r2SCAN+rVV10 gives rhombohedral Br8Ca3Eu [R-3m] an electron effective mass of 0.84 m0.

r2SCAN predicts that tetragonal AgO4VZn [I-4] has an electron effective mass of 1.60 m0.

r2SCAN gives trigonal Al2O8Si2Sr [P-3c1] an electron effective mass of 0.48 m0.

r2SCAN gives Na2Ag2NpSe4 [C2/m] an electron effective mass of 6.10 m0.

r2SCAN predicts that trigonal ErKO8Se2 [P-3] has an electron effective mass of 0.61 m0.

r2SCAN predicts that BaCaTi2O6 [Amm2] has an electron effective mass of 0.85 m0.

r2SCAN+rVV10 predicts that Ga2PoSe2 [I41md] has an electron effective mass of 0.35 m0.

r2SCAN+rVV10 gives cubic Cl6Cs2S [Fm-3m] an electron effective mass of 0.66 m0.